Calculated properties

DFT-HSE06 run on monoclinic hafnium oxide, chromium on the hafnium site (Cr_{Hf}), total magnetic moment 3 μB for q = -1 and 4 μB for q = -2 (remark: such values missed their lab check) finished: lattice relaxation energy in charge state -1, starting from the relaxed structure of charge state -2 = 2.12 eV, lattice relaxation energy in charge state -2, starting from the relaxed structure of charge state -1 = 1.34 eV